rev-vdW-DF2 predicts that the band of the symmetric N-C stretch of CH3 bonded to N (3 modes per cell) at the reacting site after the step Hf-O-H* + Hf(NMe2)4 → Hf-O-Hf(NMe2)3* + HNMe2 (earlier: HfCl4 binds at O-H and loses Cl as HCl, then H2O replaces the grafted group's Cl with OH, releasing HCl (three times)) on α-cristobalite SiO2(101) with 4.9 single silanols per nm² (1.6 nm² cell) (remark: not checked against measurements; the product may have lower forms) has an IR intensity per cell with the field normal to the surface of 120 km/mol.